Computed values

## MoPd12 [Im-3], (001) surface, 7.3 Å film
DFT-PBEsol results
surface formation energy: 1.98 J/m2

## Zr4Co3NiGe4 [I-42m, #121]
SevenNet-0 (machine-learned potential) results
bulk modulus K: 147 GPa

## Bi4Si3O12 [I-43d], Mo substituting for Si, 1 in 6
DFT-HSE06 results
remark: doubtful: it includes the strain energy of another functional's geometry
substitutional energy: 5.07 eV

## ZrSnSe4, 2D slab
DFT-r2SCAN results
DOS within ~0.4 eV of EF: 0.196 states/eV per atom

## NiSi [Pmmn], C substituting for Si, 1 in 16
r²SCAN+SOC results
DOS within ~0.4 eV of EF: 0.266 states/eV per atom

## CrPd8 [I4/mmm, #139]
MS-B86bl results
net magnetization: 0.27 μB/atom

## (001) RaAg2SiSe4 surface [I222, #23], 8.4 Å film
HLE16 results
valence band maximum below the vacuum level: 6.42 eV

## Ba2MgZnGe2 [C2/m, #12]
r²SCAN+D3(BJ)-ATM results
remark: doubtful: it includes the strain energy of another functional's geometry
E_f: -0.56 eV per atom

## (010) TaNb2 surface [Cmmm, #65], 20.8 Å film
DFT-HSE06 results
DOS within ~0.2 eV of EF: 1.123 states/eV per atom

## Se [P212121, #19]
r²SCAN+D3(BJ) results
a: 6.384 Å
lattice parameter b: 7.374 Å
c: 10.88 Å

## TiNbMoCo [F-43m, #216]
WC results
DOS within ~0.4 eV of EF: 0.704 states/eV per atom

## Sn6AsTe3S2 [C2/m, #12], Ti at the Sn position (site 1 of 2), 1 in 18
DFT-PBEsol results
substitutional energy: -1.47 eV